DFT results

rhombohedral Hg7S5Te2 (R3m); DFT-LDA (remark: doubtful: it includes the strain energy of another functional's geometry); heat of formation: -0.2 eV per atom
monoclinic Rb6Au2IBr3 (C2); DFT-LDA (remark: doubtful: it includes the strain energy of another functional's geometry); heat of formation: -1.3 eV per atom
tetragonal YNbSe4 (I41/a); DFT (PBEsol); heat of formation: -1.0 eV per atom
rhombohedral Mg2SbN (R-3m); HSE06 hybrid DFT; heat of formation: -0.6 eV per atom